{"formula": "proton dissociation step [WO(OH)2(H2O)3]^2+ <=> [WO2(OH)(H2O)3]^+ + H^+ in water", "xc": "ωB97M-V/SMD//B3LYP-D4 with no outer waters and a literature proton hydration energy", "remark": "this method missed its lab check; the method's mean absolute error on like measurements is 4.1 log units", "pK_a at 25 °C": -14.4, "standard Gibbs free energy of reaction at 25 °C [kJ mol⁻¹]": -82.1}
{"formula": "the aqueous equilibrium [Mg(H2O)6]²⁺ ⇌ [Mg(OH)(H2O)5]⁺ + H⁺", "xc": "ωB97M-V/SMD//B3LYP-D4 with 12 explicit outer waters", "remark": "this method missed its lab check; the method's mean absolute error on like measurements is 1.6 log units", "pK_a at 25 °C": 8.8, "standard Gibbs free energy of reaction at 25 °C [kJ mol⁻¹]": 50.4}